{"formula": "Ca2InSbAs", "sg": "P21/m", "xc": "r²SCAN+rVV10", "electrons per atom (filled shells, In 5s)": 1.2, "band centre from the Fermi level (filled shells, In 5s) [eV]": -5.96, "electrons per atom (filled shells, In 5p)": 2.1, "electrons per atom (filled shells, Sb 5s)": 1.8, "band centre from the Fermi level (filled shells, Sb 5s) [eV]": -9.23, "electrons per atom (filled shells, Sb 5p)": 4.0}
{"formula": "ordered YSe0.8S0.2", "sg": "No. 139", "xc": "r²SCAN", "electrons per atom (filled shells, Y 4d)": 2.2, "electrons per atom (filled shells, Se 4p)": 4.6, "band centre from the Fermi level (filled shells, Se 4p) [eV]": -5.22, "electrons per atom (filled shells, S 3p)": 4.6, "band centre from the Fermi level (filled shells, S 3p) [eV]": -5.62}
{"formula": "SrAu3Al3", "sg": "Pmmn", "xc": "r²SCAN", "electrons per atom (filled shells, Au 5d)": 9.6, "band centre from the Fermi level (filled shells, Au 5d) [eV]": -5.40, "electrons per atom (filled shells, Al 3p)": 2.4, "band centre from the Fermi level (filled shells, Al 3p) [eV]": -3.55}
{"formula": "Cl7Mo2O2Tl", "sg": "No. 2", "xc": "r²SCAN+U+rVV10", "electrons per atom (filled shells, Tl 6s)": 2.0, "band centre from the valence band top (filled shells, Tl 6s) [eV]": -2.91, "electrons per atom (filled shells, Tl 6p)": 0.5, "band centre from the valence band top (filled shells, Tl 6p) [eV]": -2.46, "electrons per atom (filled shells, Mo 4d)": 3.8, "band centre from the valence band top (filled shells, Mo 4d) [eV]": -4.03}
{"formula": "Rh2ScTi", "sg": "No. 123", "xc": "r²SCAN", "electrons per atom (filled shells, Sc 3d)": 1.8, "band centre from the Fermi level (filled shells, Sc 3d) [eV]": -3.10, "electrons per atom (filled shells, Ti 3d)": 2.7, "band centre from the Fermi level (filled shells, Ti 3d) [eV]": -2.68, "electrons per atom (filled shells, Rh 4d)": 8.4, "band centre from the Fermi level (filled shells, Rh 4d) [eV]": -3.34}
{"formula": "SSb2Ti6", "sg": "No. 189", "xc": "r²SCAN", "electrons per atom (filled shells, Ti 3d)": 3.1, "band centre from the Fermi level (filled shells, Ti 3d) [eV]": -1.67, "electrons per atom (filled shells, Sb 5s)": 1.5, "band centre from the Fermi level (filled shells, Sb 5s) [eV]": -10.63, "electrons per atom (filled shells, Sb 5p)": 3.8, "band centre from the Fermi level (filled shells, Sb 5p) [eV]": -4.02}
{"formula": "Au2Cu4Pd3", "sg": "No. 12", "xc": "r²SCAN", "electrons per atom (filled shells, Pd 4d)": 9.5, "band centre from the Fermi level (filled shells, Pd 4d) [eV]": -2.62, "electrons per atom (filled shells, Cu 3d)": 9.8, "band centre from the Fermi level (filled shells, Cu 3d) [eV]": -2.31, "electrons per atom (filled shells, Au 5d)": 9.7, "band centre from the Fermi level (filled shells, Au 5d) [eV]": -4.68}
{"formula": "AlC2SbV4", "sg": "No. 187", "xc": "r²SCAN", "electrons per atom (filled shells, Sb 5s)": 1.6, "band centre from the Fermi level (filled shells, Sb 5s) [eV]": -10.42, "electrons per atom (filled shells, Sb 5p)": 3.4}
{"formula": "AlCo4GaMn2", "sg": "No. 123", "xc": "r²SCAN", "electrons per atom (filled shells, Ga 4p)": 2.7, "band centre from the Fermi level (filled shells, Ga 4p) [eV]": -3.63, "electrons per atom (filled shells, Al 3p)": 2.6, "band centre from the Fermi level (filled shells, Al 3p) [eV]": -3.50}
{"formula": "AgAu3Hf2", "sg": "No. 99", "xc": "r²SCAN", "electrons per atom (filled shells, Hf 5d)": 3.2, "band centre from the Fermi level (filled shells, Hf 5d) [eV]": -3.31, "electrons per atom (filled shells, Ag 4d)": 9.7, "band centre from the Fermi level (filled shells, Ag 4d) [eV]": -5.96, "electrons per atom (filled shells, Au 5d)": 9.5, "band centre from the Fermi level (filled shells, Au 5d) [eV]": -5.78}
{"formula": "C14H15NOS", "sg": "No. 7", "xc": "r²SCAN+rVV10", "electrons per atom (filled shells, C 2p)": 2.8, "band centre from the valence band top (filled shells, C 2p) [eV]": -4.88, "electrons per atom (filled shells, H 1s)": 0.6, "band centre from the valence band top (filled shells, H 1s) [eV]": -5.99, "electrons per atom (filled shells, O 2p)": 4.6, "band centre from the valence band top (filled shells, O 2p) [eV]": -5.04}
{"formula": "AuLa3ORh", "sg": "No. 11", "xc": "r²SCAN", "electrons per atom (filled shells, Au 5d)": 9.6, "band centre from the Fermi level (filled shells, Au 5d) [eV]": -4.82, "electrons per atom (filled shells, O 2p)": 4.7, "band centre from the Fermi level (filled shells, O 2p) [eV]": -4.89}